DFT results

| Crystal | Symmetry | Case | Functional | Mean atomic volume [Å^3/atom] |
|---|---|---|---|---|
| ordered PbSnSe1.5S0.5 | #139 | - | LDA | 26 |
| Ir1 Ni1 Ru1 | #156 | - | PBE | 13 |
| HfSi5C3Ge3 | Pm | - | PET-OMat-S (machine-learned potential) | 16 |
| Co3 Li1 O6 | #12 | +1% biaxial strain parallel to (001) | vdW-DF-C09 | 10 |
| Ag1 Cu3 Ni2 Sn2 | #25 | uniaxial [100] strain of +1.5% | PET-OMat-S (machine-learned potential) | 15 |
| Ba2HgO3 | C2/c | - | PBEsol | 19 |
| Sb4 Sr3 | #43 | - | MACE-MPA-0 (machine-learned potential) | 35 |
| ordered In0.5Ga0.5N | #115 | - | PBEsol | 13 |